Relaxed structures from a DFT study of Cr on Ta's site at the 1/2⟨111⟩ screw dislocation in Ta (Im-3m)

They can include metastable forms and reference structures, such as a clean host or a free molecule. Learned potentials proposed many of the starting structures, and made any amorphous part.

The defect in the dipole's cell (CrTa404), relaxed in PBEsol with the first 222 atoms held:
405
Lattice="20.1175 -20.9409 1.3583 20.1175 20.9409 -1.3583 0 0 8.5265" pbc="T T T"
Ta 20.804 17.443 -1.094
Ta 11.43 10.471 -0.601
Ta 15.443 8.143 -0.408
Ta 23.48 12.792 -0.355
Ta 19.458 5.823 -0.274
Ta 19.456 10.471 -0.34
Ta 19.46 15.12 -0.248
Ta 6.075 5.815 -0.018
Ta 15.485 -1.178 0.117
Ta 10.098 3.543 0.249
Ta 4.705 -1.177 0.336
Ta 10.095 8.146 0.263
Ta 11.452 -3.509 0.509
Ta 14.115 5.815 0.529
Ta 14.104 10.471 0.475
Ta 26.17 12.791 0.496
Ta 11.443 -8.153 0.598
Ta 18.118 8.146 0.607
Ta 22.138 10.472 0.596
Ta 18.118 12.797 0.62
Ta 8.746 1.156 0.714
Ta 4.737 3.485 0.741
Ta 22.138 15.115 0.682
Ta 18.129 3.491 0.756
Ta 7.401 -5.836 0.891
Ta 14.124 1.143 0.868
Ta 18.154 -1.172 1.024
Ta 8.749 5.826 1.104
Ta 18.168 -5.827 1.238
Ta 3.366 -3.504 1.169
Ta 7.351 -1.213 1.179
Ta 22.187 -12.796 1.279
Ta 18.167 -10.471 1.303
Ta 22.187 -8.145 1.292
Ta 14.141 -3.52 1.258
Ta 26.201 -10.47 1.424
Ta 14.135 -8.151 1.41
Ta 12.771 8.145 1.365
Ta 3.385 1.16 1.489
Ta 12.771 3.489 1.484
Ta 16.779 10.472 1.513
Ta 10.095 -5.832 1.634
Ta 10.096 -1.192 1.639
Ta 16.785 5.818 1.579
Ta 20.797 8.15 1.568
Ta 20.796 12.794 1.581
Ta 24.825 15.109 1.56
Ta 20.804 17.443 1.748
Ta 16.803 1.158 1.829
Ta 7.421 3.49 1.853
Ta 6.049 -3.521 2.023
Ta 20.845 -15.119 2.147
Ta 16.823 -3.507 2.117
Ta 12.84 -1.213 2.105
Ta 20.849 -10.471 2.239
Ta 20.847 -5.822 2.173
Ta 11.442 5.825 2.249
Ta 11.43 10.471 2.241
Ta 24.862 -12.799 2.291
Ta 16.826 -8.151 2.261
Ta 2.035 -1.172 2.281
Ta 12.789 -5.837 2.379
Ta 6.066 1.143 2.444
Ta 15.443 8.143 2.435
Ta 28.875 -10.47 2.5
Ta 19.456 10.471 2.502
Ta 23.48 12.792 2.488
Ta 11.444 1.152 2.59
Ta 15.453 3.483 2.594
Ta 19.458 5.823 2.568
Ta 19.46 15.12 2.594
Ta 8.746 -8.153 2.663
Ta 8.739 -3.509 2.764
Ta 6.075 5.815 2.825
Ta 19.502 -3.498 3.03
Ta 15.485 -1.178 2.959
Ta 23.519 -15.124 3.134
Ta 10.098 3.543 3.091
Ta 10.095 8.146 3.105
Ta 19.509 -12.793 3.16
Ta 23.526 -10.471 3.228
Ta 19.508 -8.149 3.173
Ta 15.482 -5.833 3.197
Ta 4.705 -1.177 3.178
Ta 14.104 10.471 3.317
Ta 26.17 12.791 3.339
Ta 27.534 -12.796 3.361
Ta 11.443 -8.153 3.44
Ta 11.452 -3.509 3.352
Ta 14.115 5.815 3.371
Ta 18.118 8.146 3.449
Ta 22.138 10.472 3.438
Ta 18.118 12.796 3.462
Ta 22.138 15.115 3.524
Ta 8.746 1.156 3.556
Ta 4.737 3.485 3.583
Ta 18.129 3.491 3.598
Ta 7.401 -5.836 3.733
Ta 14.124 1.143 3.71
Ta 22.175 -17.45 3.944
Ta 18.154 -1.172 3.866
Ta 8.749 5.826 3.946
Ta 3.366 -3.504 4.011
Ta 7.351 -1.213 4.021
Ta 22.187 -12.796 4.121
Ta 18.167 -10.471 4.145
Ta 22.187 -8.145 4.134
Ta 18.168 -5.827 4.08
Ta 14.141 -3.52 4.1
Ta 12.771 8.145 4.207
Ta 26.201 -10.47 4.266
Ta 14.135 -8.151 4.252
Ta 3.385 1.16 4.331
Ta 12.771 3.489 4.326
Ta 16.785 5.818 4.422
Ta 20.797 8.15 4.41
Ta 16.779 10.472 4.355
Ta 20.796 12.794 4.423
Ta 24.825 15.109 4.402
Ta 10.095 -5.832 4.476
Ta 10.096 -1.192 4.481
Ta 20.804 17.443 4.59
Ta 16.803 1.158 4.671
Ta 7.421 3.49 4.695
Ta 6.049 -3.521 4.865
Ta 12.84 -1.213 4.947
Ta 20.845 -15.119 4.989
Ta 20.846 -5.822 5.015
Ta 16.823 -3.507 4.959
Ta 24.862 -12.799 5.134
Ta 20.849 -10.471 5.081
Ta 16.826 -8.151 5.103
Ta 2.035 -1.172 5.123
Ta 11.441 5.825 5.091
Ta 11.43 10.471 5.083
Ta 12.789 -5.837 5.221
Ta 28.875 -10.47 5.342
Ta 6.066 1.143 5.286
Ta 15.443 8.143 5.277
Ta 19.456 10.471 5.344
Ta 23.48 12.792 5.33
Ta 11.444 1.152 5.432
Ta 15.453 3.483 5.436
Ta 19.458 5.823 5.41
Ta 19.46 15.12 5.436
Ta 8.746 -8.153 5.505
Ta 8.739 -3.509 5.606
Ta 6.075 5.815 5.667
Ta 15.485 -1.178 5.801
Ta 19.502 -3.498 5.872
Ta 10.098 3.543 5.934
Ta 10.094 8.146 5.947
Ta 23.519 -15.124 5.976
Ta 19.509 -12.793 6.002
Ta 19.508 -8.149 6.015
Ta 15.482 -5.833 6.039
Ta 4.705 -1.177 6.02
Ta 23.526 -10.471 6.07
Ta 27.534 -12.796 6.204
Ta 11.452 -3.509 6.194
Ta 14.115 5.815 6.213
Ta 14.104 10.471 6.159
Ta 26.17 12.791 6.181
Ta 11.443 -8.153 6.282
Ta 18.118 8.146 6.291
Ta 22.138 10.472 6.28
Ta 18.118 12.796 6.304
Ta 8.746 1.156 6.398
Ta 4.736 3.485 6.425
Ta 18.129 3.491 6.441
Ta 22.138 15.115 6.365
Ta 7.401 -5.836 6.575
Ta 14.124 1.143 6.553
Ta 18.154 -1.172 6.708
Ta 22.175 -17.45 6.786
Ta 8.749 5.826 6.788
Ta 18.168 -5.827 6.922
Ta 3.366 -3.504 6.854
Ta 14.141 -3.52 6.942
Ta 7.351 -1.213 6.863
Ta 22.187 -12.796 6.963
Ta 18.167 -10.471 6.987
Ta 22.187 -8.145 6.976
Ta 12.771 8.145 7.049
Ta 26.201 -10.47 7.108
Ta 14.135 -8.151 7.094
Ta 3.385 1.16 7.173
Ta 12.771 3.489 7.168
Ta 16.779 10.472 7.197
Ta 24.825 15.109 7.244
Ta 10.095 -5.832 7.318
Ta 10.096 -1.192 7.323
Ta 16.785 5.818 7.263
Ta 20.797 8.15 7.252
Ta 20.796 12.794 7.264
Ta 16.803 1.158 7.513
Ta 7.421 3.49 7.536
Ta 6.049 -3.521 7.707
Ta 20.845 -15.119 7.831
Ta 16.823 -3.507 7.802
Ta 12.839 -1.213 7.789
Ta 20.849 -10.471 7.924
Ta 16.826 -8.151 7.946
Ta 20.847 -5.822 7.858
Ta 11.442 5.825 7.933
Ta 24.862 -12.799 7.976
Ta 2.035 -1.172 7.965
Ta 12.789 -5.837 8.063
Ta 6.066 1.143 8.128
Ta 28.875 -10.47 8.185
Ta 8.746 -8.153 8.347
Ta 11.444 1.152 8.274
Ta 15.453 3.483 8.277
Ta 8.739 -3.509 8.448
Ta 19.502 -3.498 8.715
Ta 23.519 -15.124 8.819
Ta 19.508 -12.793 8.845
Ta 23.526 -10.471 8.913
Ta 19.508 -8.149 8.858
Ta 15.482 -5.833 8.882
Ta 27.534 -12.796 9.046
Ta 22.175 -17.45 9.629
Ta 27.518 10.469 -0.532
Ta 23.482 8.148 -0.363
Ta 15.442 12.802 -0.394
Ta 23.493 3.502 -0.214
Ta 19.48 1.164 -0.063
Ta 34.235 3.507 -0.126
Ta 19.472 19.779 -0.012
Ta 23.516 -1.153 0.075
Cr 30.203 1.226 0.268
Ta 30.211 5.82 0.266
Ta 27.544 -3.477 0.417
Ta 36.906 -1.154 0.404
Ta 27.536 -8.141 0.535
Ta 26.173 8.148 0.488
Ta 26.187 3.507 0.642
Ta 32.842 1.22 0.693
Ta 22.142 5.825 0.662
Ta 31.556 -5.818 0.794
Ta 18.125 17.456 0.794
Ta 22.161 1.172 0.878
Ta 26.203 -1.133 1.037
Ta 32.9 5.831 1.01
Ta 22.181 -3.487 1.146
Ta 18.163 -15.117 1.216
Ta 35.558 -3.477 1.154
Ta 31.517 -1.12 1.152
Ta 28.863 8.148 1.301
Ta 14.133 -12.794 1.404
Ta 26.193 -5.811 1.37
Ta 28.891 3.468 1.364
Ta 12.77 12.799 1.379
Ta 35.569 1.18 1.544
Ta 24.83 5.829 1.544
Ta 24.826 10.47 1.479
Ta 10.094 -10.473 1.629
Ta 30.212 -8.142 1.636
Ta 16.785 15.127 1.605
Ta 30.212 -3.525 1.65
Ta 20.808 3.498 1.713
Ta 24.83 1.177 1.789
Ta 20.826 -19.777 1.906
Ta 34.229 -5.81 1.914
Ta 20.834 -1.163 1.967
Ta 31.562 3.513 1.991
Ta 16.811 -17.441 2.083
Ta 31.559 8.146 2.08
Ta 24.861 -3.479 2.151
Ta 28.858 -1.144 2.166
Ta 16.823 -12.795 2.253
Ta 24.863 -8.141 2.307
Ta 34.217 -1.132 2.279
Ta 27.517 10.469 2.31
Ta 12.788 -10.473 2.431
Ta 27.524 5.822 2.354
Ta 15.443 12.801 2.449
Ta 28.866 -5.819 2.493
Ta 38.261 1.173 2.454
Ta 23.482 8.149 2.479
Ta 23.489 3.505 2.627
Ta 27.461 1.214 2.66
Ta 34.249 3.518 2.713
Ta 19.479 1.164 2.779
Ta 19.474 19.777 2.829
Ta 32.883 -3.481 2.884
Ta 23.51 -1.156 2.919
Ta 19.497 -17.444 2.991
Ta 30.226 1.197 3.011
Ta 30.208 5.822 3.109
Ta 15.476 -15.113 3.179
Ta 23.521 -5.816 3.163
Ta 36.911 -1.153 3.241
Ta 15.48 -10.472 3.262
Ta 27.537 -3.486 3.263
Ta 26.174 8.146 3.329
Ta 27.535 -8.142 3.377
Ta 32.949 1.212 3.541
Ta 26.17 3.521 3.489
Ta 22.14 5.826 3.503
Ta 31.557 -5.819 3.636
Ta 18.128 17.452 3.637
Ta 22.153 1.173 3.724
Ta 26.19 -1.141 3.883
Ta 32.901 5.83 3.857
Ta 22.179 -3.488 3.987
Ta 35.568 -3.48 3.995
Ta 31.545 -1.146 3.999
Ta 18.164 -15.116 4.058
Ta 28.864 8.15 4.14
Ta 14.135 -12.792 4.247
Ta 26.193 -5.811 4.213
Ta 28.865 3.493 4.218
Ta 12.77 12.799 4.221
Ta 24.826 10.469 4.321
Ta 35.595 1.179 4.393
Ta 24.825 5.832 4.387
Ta 16.786 15.126 4.448
Ta 10.094 -10.473 4.47
Ta 30.212 -8.143 4.478
Ta 30.209 -3.534 4.493
Ta 24.827 1.18 4.635
Ta 20.804 3.499 4.556
Ta 20.826 -19.778 4.748
Ta 34.23 -5.812 4.757
Ta 20.832 -1.164 4.81
Ta 31.557 3.491 4.835
Ta 16.82 -17.437 4.925
Ta 31.559 8.15 4.923
Ta 24.855 -3.478 4.994
Ta 28.877 -1.139 5.013
Ta 16.824 -12.792 5.096
Ta 24.863 -8.141 5.149
Ta 34.233 -1.143 5.127
Ta 27.521 5.832 5.198
Ta 27.517 10.47 5.152
Ta 12.789 -10.472 5.273
Ta 28.865 -5.818 5.336
Ta 38.269 1.173 5.295
Ta 23.481 8.151 5.321
Ta 15.443 12.8 5.291
Ta 27.474 1.211 5.497
Ta 23.484 3.506 5.47
Ta 19.48 1.164 5.621
Ta 34.253 3.521 5.554
Ta 32.884 -3.488 5.723
Ta 19.472 19.778 5.672
Ta 19.5 -17.442 5.833
Ta 23.512 -1.152 5.764
Ta 30.214 5.822 5.949
Ta 15.48 -15.109 6.022
Ta 23.522 -5.815 6.005
Ta 30.193 1.198 6.046
Ta 15.48 -10.472 6.105
Ta 27.538 -3.479 6.103
Ta 36.914 -1.158 6.086
Ta 27.535 -8.142 6.219
Ta 26.172 8.15 6.171
Ta 26.173 3.516 6.33
Ta 22.14 5.826 6.347
Ta 32.962 1.214 6.377
Ta 31.556 -5.82 6.479
Ta 18.126 17.454 6.479
Ta 22.161 1.173 6.564
Ta 26.204 -1.132 6.73
Ta 32.898 5.821 6.701
Ta 22.182 -3.485 6.83
Ta 35.562 -3.481 6.838
Ta 31.562 -1.151 6.846
Ta 18.165 -15.116 6.901
Ta 28.864 8.146 6.983
Ta 14.132 -12.795 7.089
Ta 26.194 -5.81 7.056
Ta 28.858 3.513 7.064
Ta 12.77 12.8 7.063
Ta 35.592 1.175 7.238
Ta 24.829 5.828 7.229
Ta 24.826 10.469 7.163
Ta 10.095 -10.473 7.313
Ta 30.211 -8.142 7.32
Ta 30.205 -3.526 7.336
Ta 16.785 15.128 7.29
Ta 20.808 3.498 7.398
Ta 24.852 1.18 7.484
Ta 20.827 -19.778 7.591
Ta 34.229 -5.812 7.6
Ta 20.833 -1.162 7.651
Ta 31.528 3.466 7.691
Ta 16.816 -17.438 7.768
Ta 24.864 -3.476 7.835
Ta 31.56 8.148 7.763
Ta 16.823 -12.793 7.938
Ta 28.901 -1.118 7.86
Ta 24.863 -8.14 7.992
Ta 34.218 -1.133 7.973
Ta 27.521 5.831 8.045
Ta 12.789 -10.472 8.115
Ta 38.261 1.171 8.14
Ta 28.866 -5.817 8.178
Ta 27.576 1.218 8.346
Ta 32.876 -3.478 8.57
Ta 19.497 -17.444 8.676
Ta 23.522 -5.814 8.847
Ta 15.475 -15.113 8.865
Ta 15.48 -10.472 8.947

The defect in the dipole's cell (CrTa404), relaxed in PBEsol with the first 222 atoms held:
405
Lattice="20.1175 -20.9409 1.3583 20.1175 20.9409 -1.3583 0 0 8.5265" pbc="T T T"
Ta 11.43 10.471 -0.601
Ta 15.443 8.143 -0.408
Ta 23.479 8.151 -0.363
Ta 23.48 12.792 -0.355
Ta 19.458 5.823 -0.274
Ta 19.456 10.471 -0.34
Ta 19.476 1.164 -0.065
Ta 6.075 5.815 -0.018
Ta 15.485 -1.178 0.117
Ta 10.098 3.543 0.249
Ta 4.705 -1.177 0.336
Ta 10.095 8.146 0.263
Ta 11.452 -3.509 0.509
Ta 14.115 5.815 0.529
Ta 14.104 10.471 0.475
Ta 26.17 12.791 0.496
Ta 11.443 -8.153 0.598
Ta 18.118 8.146 0.607
Ta 22.138 10.472 0.596
Ta 8.746 1.156 0.714
Ta 4.737 3.485 0.741
Ta 22.137 5.828 0.661
Ta 22.138 15.115 0.682
Ta 18.129 3.491 0.756
Ta 7.401 -5.836 0.891
Ta 14.124 1.143 0.868
Ta 18.154 -1.172 1.024
Ta 22.176 -3.49 1.143
Ta 8.749 5.826 1.104
Ta 18.168 -5.827 1.238
Ta 3.366 -3.504 1.169
Ta 7.351 -1.213 1.179
Ta 22.187 -12.796 1.279
Ta 22.187 -8.145 1.292
Ta 14.141 -3.52 1.258
Ta 26.201 -10.47 1.424
Ta 14.135 -8.151 1.41
Ta 12.771 8.145 1.365
Ta 12.771 3.489 1.484
Ta 16.779 10.472 1.513
Ta 24.824 10.471 1.48
Ta 10.095 -5.832 1.634
Ta 10.096 -1.192 1.639
Ta 16.785 5.818 1.579
Ta 20.797 8.15 1.568
Ta 20.796 12.794 1.581
Ta 24.825 15.109 1.56
Ta 20.803 3.499 1.711
Ta 16.803 1.158 1.829
Ta 7.421 3.49 1.853
Ta 6.049 -3.521 2.023
Ta 20.829 -1.164 1.964
Ta 16.823 -3.507 2.117
Ta 12.84 -1.213 2.105
Ta 20.849 -10.471 2.239
Ta 20.847 -5.822 2.173
Ta 11.442 5.825 2.249
Ta 11.43 10.471 2.241
Ta 24.862 -12.799 2.291
Ta 16.826 -8.151 2.261
Ta 24.862 -8.143 2.306
Ta 12.789 -5.837 2.379
Ta 6.066 1.143 2.444
Ta 15.443 8.143 2.435
Ta 28.875 -10.47 2.5
Ta 23.479 8.151 2.48
Ta 19.456 10.471 2.502
Ta 23.48 12.792 2.488
Ta 11.444 1.152 2.59
Ta 15.453 3.483 2.594
Ta 19.458 5.823 2.568
Ta 8.746 -8.153 2.663
Ta 8.739 -3.509 2.764
Ta 19.476 1.164 2.777
Ta 6.075 5.815 2.825
Ta 19.502 -3.498 3.03
Ta 15.485 -1.178 2.959
Ta 23.519 -15.124 3.134
Ta 10.098 3.543 3.091
Ta 10.095 8.146 3.105
Ta 23.526 -10.471 3.228
Ta 19.508 -8.149 3.173
Ta 15.482 -5.833 3.197
Ta 23.52 -5.817 3.162
Ta 4.705 -1.177 3.178
Ta 14.104 10.471 3.317
Ta 26.17 12.791 3.339
Ta 27.534 -12.796 3.361
Ta 11.443 -8.153 3.44
Ta 11.452 -3.509 3.352
Ta 14.115 5.815 3.371
Ta 18.118 8.146 3.449
Ta 22.138 10.472 3.438
Ta 22.137 5.828 3.503
Ta 22.138 15.115 3.524
Ta 8.746 1.156 3.556
Ta 4.737 3.485 3.583
Ta 18.129 3.491 3.598
Ta 7.401 -5.836 3.733
Ta 14.124 1.143 3.71
Ta 18.154 -1.172 3.866
Ta 8.749 5.826 3.946
Ta 3.366 -3.504 4.011
Ta 22.176 -3.49 3.985
Ta 7.351 -1.213 4.021
Ta 22.187 -12.796 4.121
Ta 22.187 -8.145 4.134
Ta 18.168 -5.827 4.08
Ta 14.141 -3.52 4.1
Ta 12.771 8.145 4.207
Ta 26.201 -10.47 4.266
Ta 14.135 -8.151 4.252
Ta 12.771 3.489 4.326
Ta 24.824 10.471 4.322
Ta 16.785 5.818 4.422
Ta 20.797 8.15 4.41
Ta 16.779 10.472 4.355
Ta 20.796 12.794 4.423
Ta 24.825 15.109 4.402
Ta 10.095 -5.832 4.476
Ta 10.096 -1.192 4.481
Ta 20.803 3.499 4.553
Ta 16.803 1.158 4.671
Ta 7.421 3.49 4.695
Ta 20.829 -1.164 4.806
Ta 6.049 -3.521 4.865
Ta 12.84 -1.213 4.947
Ta 20.846 -5.822 5.015
Ta 16.823 -3.507 4.959
Ta 24.862 -12.799 5.134
Ta 20.849 -10.471 5.081
Ta 16.826 -8.151 5.103
Ta 24.862 -8.143 5.149
Ta 11.441 5.825 5.091
Ta 11.43 10.471 5.083
Ta 12.789 -5.837 5.221
Ta 28.875 -10.47 5.342
Ta 6.066 1.143 5.286
Ta 15.443 8.143 5.277
Ta 23.479 8.151 5.322
Ta 19.456 10.471 5.344
Ta 23.48 12.792 5.33
Ta 11.444 1.152 5.432
Ta 15.453 3.483 5.436
Ta 19.458 5.823 5.41
Ta 8.746 -8.153 5.505
Ta 8.739 -3.509 5.606
Ta 19.476 1.164 5.619
Ta 6.075 5.815 5.667
Ta 15.485 -1.178 5.801
Ta 19.502 -3.498 5.872
Ta 10.098 3.543 5.934
Ta 10.094 8.146 5.947
Ta 23.519 -15.124 5.976
Ta 19.508 -8.149 6.015
Ta 15.482 -5.833 6.039
Ta 23.52 -5.817 6.004
Ta 4.705 -1.177 6.02
Ta 23.526 -10.471 6.07
Ta 27.534 -12.796 6.204
Ta 11.452 -3.509 6.194
Ta 14.115 5.815 6.213
Ta 14.104 10.471 6.159
Ta 26.17 12.791 6.181
Ta 11.443 -8.153 6.282
Ta 22.137 5.828 6.345
Ta 18.118 8.146 6.291
Ta 22.138 10.472 6.28
Ta 8.746 1.156 6.398
Ta 4.736 3.485 6.425
Ta 18.129 3.491 6.441
Ta 22.138 15.115 6.365
Ta 7.401 -5.836 6.575
Ta 14.124 1.143 6.553
Ta 18.154 -1.172 6.708
Ta 22.176 -3.49 6.827
Ta 8.749 5.826 6.788
Ta 18.168 -5.827 6.922
Ta 3.366 -3.504 6.854
Ta 14.141 -3.52 6.942
Ta 7.351 -1.213 6.863
Ta 22.187 -12.796 6.963
Ta 22.187 -8.145 6.976
Ta 12.771 8.145 7.049
Ta 26.201 -10.47 7.108
Ta 14.135 -8.151 7.094
Ta 12.771 3.489 7.168
Ta 16.779 10.472 7.197
Ta 24.824 10.471 7.163
Ta 24.825 15.109 7.244
Ta 10.095 -5.832 7.318
Ta 10.096 -1.192 7.323
Ta 16.785 5.818 7.263
Ta 20.797 8.15 7.252
Ta 20.796 12.794 7.264
Ta 20.803 3.499 7.395
Ta 16.803 1.158 7.513
Ta 7.421 3.49 7.536
Ta 20.829 -1.164 7.649
Ta 6.049 -3.521 7.707
Ta 16.823 -3.507 7.802
Ta 12.839 -1.213 7.789
Ta 20.849 -10.471 7.924
Ta 16.826 -8.151 7.946
Ta 20.847 -5.822 7.858
Ta 11.442 5.825 7.933
Ta 24.862 -12.799 7.976
Ta 24.862 -8.143 7.991
Ta 12.789 -5.837 8.063
Ta 6.066 1.143 8.128
Ta 28.875 -10.47 8.185
Ta 8.746 -8.153 8.347
Ta 11.444 1.152 8.274
Ta 15.453 3.483 8.277
Ta 8.739 -3.509 8.448
Ta 19.502 -3.498 8.715
Ta 23.519 -15.124 8.819
Ta 23.52 -5.817 8.846
Ta 23.526 -10.471 8.913
Ta 19.508 -8.149 8.858
Ta 15.482 -5.833 8.882
Ta 27.534 -12.796 9.046
Ta 20.802 17.445 -1.095
Ta 27.517 10.47 -0.531
Ta 15.441 12.802 -0.392
Ta 23.488 3.505 -0.217
Ta 19.459 15.123 -0.247
Ta 34.205 3.445 -0.097
Ta 19.468 19.783 -0.01
Ta 30.342 1.215 0.228
Ta 30.214 5.829 0.258
Ta 27.55 -3.476 0.414
Ta 36.907 -1.151 0.411
Ta 27.535 -8.14 0.533
Ta 26.172 8.149 0.488
Ta 26.177 3.513 0.64
Ta 18.118 12.798 0.62
Cr 32.989 1.235 0.719
Ta 31.556 -5.811 0.794
Ta 18.124 17.455 0.8
Ta 22.156 1.172 0.876
Ta 26.201 -1.136 1.032
Ta 32.904 5.822 1.007
Ta 18.157 -15.121 1.218
Ta 35.568 -3.479 1.165
Ta 31.646 -1.051 1.218
Ta 18.166 -10.474 1.304
Ta 28.865 8.153 1.298
Ta 14.135 -12.799 1.402
Ta 26.197 -5.809 1.369
Ta 28.876 3.501 1.379
Ta 12.771 12.8 1.379
Ta 3.383 1.16 1.488
Ta 35.507 1.172 1.535
Ta 24.827 5.831 1.543
Ta 10.096 -10.472 1.627
Ta 30.212 -8.139 1.635
Ta 30.234 -3.501 1.632
Ta 16.786 15.125 1.61
Ta 20.8 17.446 1.746
Ta 24.826 1.177 1.782
Ta 20.822 -19.777 1.907
Ta 34.23 -5.809 1.919
Ta 31.6 3.477 1.941
Ta 16.801 -17.448 2.088
Ta 20.84 -15.123 2.147
Ta 24.861 -3.479 2.146
Ta 28.89 -1.137 2.148
Ta 31.56 8.148 2.076
Ta 16.821 -12.797 2.255
Ta 2.032 -1.17 2.281
Ta 34.249 -1.144 2.318
Ta 27.517 10.471 2.311
Ta 12.79 -10.474 2.43
Ta 38.244 1.173 2.449
Ta 27.522 5.834 2.359
Ta 28.872 -5.811 2.487
Ta 15.442 12.8 2.45
Ta 23.484 3.507 2.624
Ta 19.46 15.122 2.595
Ta 27.46 1.21 2.652
Ta 34.254 3.52 2.73
Ta 19.47 19.782 2.83
Ta 32.885 -3.475 2.894
Ta 23.506 -1.159 2.914
Ta 19.49 -17.448 2.993
Ta 30.203 1.198 3.082
Ta 30.216 5.824 3.094
Ta 15.476 -15.116 3.181
Ta 19.506 -12.797 3.162
Ta 27.545 -3.482 3.25
Ta 15.481 -10.474 3.262
Ta 36.908 -1.151 3.253
Ta 26.172 8.151 3.329
Ta 27.536 -8.141 3.374
Ta 32.939 1.198 3.479
Ta 26.166 3.521 3.484
Ta 18.118 12.798 3.463
Ta 31.557 -5.823 3.634
Ta 18.129 17.454 3.643
Ta 22.153 1.172 3.719
Ta 32.9 5.826 3.848
Ta 22.17 -17.451 3.943
Ta 26.184 -1.145 3.876
Ta 35.569 -3.483 4.013
Ta 18.159 -15.121 4.061
Ta 18.167 -10.473 4.146
Ta 31.559 -1.141 4.053
Ta 28.866 8.152 4.14
Ta 14.134 -12.798 4.246
Ta 26.193 -5.813 4.209
Ta 28.855 3.512 4.227
Ta 12.771 12.799 4.222
Ta 3.382 1.16 4.329
Ta 35.574 1.175 4.395
Ta 24.825 5.832 4.385
Ta 10.095 -10.471 4.469
Ta 30.211 -8.145 4.476
Ta 30.212 -3.539 4.477
Ta 16.785 15.128 4.451
Ta 24.823 1.178 4.628
Ta 20.802 17.445 4.59
Ta 20.82 -19.777 4.748
Ta 34.229 -5.814 4.759
Ta 31.569 3.49 4.8
Ta 16.811 -17.444 4.932
Ta 31.561 8.152 4.915
Ta 20.841 -15.122 4.989
Ta 24.855 -3.481 4.989
Ta 28.86 -1.153 4.995
Ta 16.824 -12.794 5.1
Ta 2.033 -1.171 5.123
Ta 34.225 -1.131 5.158
Ta 27.516 5.837 5.203
Ta 27.517 10.47 5.152
Ta 12.789 -10.474 5.271
Ta 28.864 -5.822 5.329
Ta 38.259 1.172 5.297
Ta 15.443 12.801 5.293
Ta 19.459 15.122 5.437
Ta 27.47 1.215 5.492
Ta 23.482 3.507 5.468
Ta 34.241 3.5 5.571
Ta 32.887 -3.489 5.734
Ta 19.469 19.782 5.673
Ta 19.496 -17.444 5.835
Ta 23.505 -1.156 5.758
Ta 30.22 1.186 5.92
Ta 30.211 5.832 5.936
Ta 15.474 -15.118 6.028
Ta 19.507 -12.795 6.004
Ta 15.48 -10.473 6.104
Ta 27.534 -3.485 6.095
Ta 36.908 -1.157 6.096
Ta 27.534 -8.142 6.217
Ta 26.171 8.151 6.172
Ta 26.167 3.52 6.328
Ta 18.118 12.798 6.304
Ta 31.558 -5.824 6.477
Ta 32.931 1.208 6.487
Ta 18.125 17.454 6.483
Ta 22.156 1.172 6.561
Ta 26.193 -1.137 6.722
Ta 32.904 5.823 6.691
Ta 22.173 -17.451 6.785
Ta 18.162 -15.117 6.904
Ta 35.565 -3.475 6.855
Ta 31.56 -1.164 6.889
Ta 18.166 -10.474 6.989
Ta 28.863 8.155 6.982
Ta 14.135 -12.797 7.089
Ta 26.192 -5.811 7.052
Ta 28.865 3.503 7.068
Ta 12.77 12.802 7.064
Ta 3.383 1.16 7.172
Ta 35.597 1.177 7.235
Ta 24.826 5.831 7.228
Ta 10.095 -10.47 7.311
Ta 30.212 -8.143 7.32
Ta 30.202 -3.547 7.317
Ta 16.786 15.128 7.294
Ta 24.837 1.179 7.471
Ta 20.826 -19.776 7.589
Ta 34.23 -5.808 7.604
Ta 31.57 3.518 7.64
Ta 16.809 -17.441 7.771
Ta 20.841 -15.122 7.833
Ta 24.86 -3.477 7.832
Ta 28.89 -1.136 7.842
Ta 31.56 8.147 7.759
Ta 16.82 -12.799 7.941
Ta 2.032 -1.17 7.965
Ta 34.229 -1.097 8.016
Ta 27.521 5.834 8.044
Ta 12.79 -10.475 8.115
Ta 38.261 1.172 8.144
Ta 28.865 -5.82 8.175
Ta 27.515 1.216 8.337
Ta 32.887 -3.466 8.582
Ta 23.51 -1.155 8.597
Ta 19.491 -17.445 8.677
Ta 19.505 -12.797 8.846
Ta 15.468 -15.131 8.875
Ta 15.481 -10.474 8.946
Ta 22.171 -17.451 9.628
